Simulation summary

When AuIn4P2 [C2/m] is calculated with r2SCAN, the density of states N(E) averaged over approximately E_F ± 0.2 eV is 0.341 states/eV per atom. We ran PBEsol on Fe3Al2Si [P-3m1] and found that its density of states N(E) averaged over approximately E_F ± 0.2 eV is 0.909 states/eV per atom, its spin polarization P close to the Fermi level is -34.51 %, its polycrystalline shear modulus in the Voigt-Reuss-Hill approximation is 130.1 GPa, its VRH-averaged elastic modulus E is 324.8 GPa, its elastic constant C11 is 407.9 GPa and its elastic constant C12 is 134.3 GPa.